| Formula | Symmetry | System | Theory | Result |
|---|---|---|---|---|
| Mg3S2Te | P3m1, trigonal | - | r²SCAN | cell length a 4.181 Å; unit cell dimension c 10.32 Å |
| PdCd3 | Pm-3m | Cu substituting for Pd, 1 in 8 | PBEsol | cell length a 4.167 Å; ⟨d_NN⟩ (dopant site, 12-fold coordination) 2.939 Å; change in cell volume per atom -0.031 % |
| FeIrAl2 | Fm-3m | - | PBEsol | cell length a 5.846 Å |
| B6As | R-3m | C substituting for B (next to 6 B), 1 in 24 | r²SCAN | cell length a 6.128 Å; unit cell dimension c 11.86 Å; ⟨d_NN⟩ (dopant site, 6-fold coordination) 1.786 Å; change in cell volume per atom -0.701 % |
| HfSeTe | P-6m2, hexagonal | - | rev-vdW-DF2 | cell length a 3.747 Å; unit cell dimension c 13.47 Å |
| Sn2SSe3 | P-3m1, trigonal | - | PBE+D3(BJ) | cell length a 3.798 Å; unit cell dimension c 23.82 Å |
| Mg2Hg2STe3 | Pmm2, orthorhombic | - | PBEsol | cell length a 4.490 Å; unit-cell parameter b 9.034 Å; unit cell dimension c 6.147 Å; ρ 5.758 g/cm^3; average nearest-neighbour interatomic distance 2.642 Å; mean bond length at the Hg site for 4-fold coordination 2.761 Å |
| Cd2ZnTe3 | P3m1 | - | PBEsol | cell length a 4.481 Å; unit cell dimension c 11.03 Å |